r2SCAN+rVV10 predicts that a free-standing (101) film of 8 cation layers cut from polar orthorhombic (Pca21) ZrO2 (polar axis c, with 1 × (3 O replaced by 2 N) on each face per 37 Å² cell, faces named by its polarization as cut) (remark: not checked against measurements; the film left that phase as it relaxed, and what it became depends on the search) has a cation layer 3–4 spacing (numbering from the +P face) of 1.927 angstrom and a cation layer 5–6 spacing (numbering from the +P face) of 1.927 angstrom.